Calculated properties

Q: What does r²SCAN give for a (0 1 0) slab of InLa$_2$ [#62] (11.1 Å film)?
A: The surface energy is 0.8 J/m².